Calculated properties

At the HISS level, Ca2SiS4 (space group Fddd) shows a calculated max. energy gap near EF of 4.260 eV and a calculated energy separation between the highest filled and lowest empty states of 4.260 eV.